DFT results

* a-InGaZnO4 (low density, 5.24 g/cc), H atom (neighbours Ga at 1.57 Å (which has 3 O); nearest O at 2.76 and 2.80 Å) at an O vacancy holding one H (charge +1; as H on metal; the missing O was bonded to 2 Ga and 1 Zn; nearest metals Ga at 1.9 Å, Zn at 2.7 Å, Ga at 3.1 Å, Zn at 3.2 Å and Ga at 3.3 Å): LAK on r2SCAN geometries (remark: such values missed their lab check, which had only other elements; a learned potential made the glass) ²H quadrupole coupling C_Q (eQV_zz/h) 0.078 MHz, asymmetry parameter of the nuclear quadrupole interaction 0.04